Simulation summary

Calculations on HfVF6 [Fm-3m, No. 225] with PET-OMat corrected by r2SCAN, by classical dynamics at 300 K yield a linear CTE at 300 K (MD, DFT-corrected potential) of -4.5 ppm/°C.
With PET-OMat corrected by r2SCAN+U, by classical dynamics at 300 K, we obtain for CoNb2(P2O7)3 [P2_1/c, No. 14] a linear CTE at 300 K (MD, DFT-corrected potential) of 11.4 ppm/°C.
Calculations on cubic calcium hexafluorozirconate with PET-MAD corrected by r2SCAN, by classical dynamics at 300 K yield a linear CTE at 300 K (MD, DFT-corrected potential) of -10.5 ppm/°C.
Calculations on TbPO4 [P21/c] with PET-OMat corrected by r2SCAN, by classical dynamics at 300 K yield a linear CTE at 300 K (MD, DFT-corrected potential) of 10.1 ppm/°C.
With PET-OMat corrected by r2SCAN, by classical dynamics at 300 K, we obtain for MnHfF6 [Fm-3m, No. 225] a linear CTE at 300 K (MD, DFT-corrected potential) of -1.5 ppm/°C.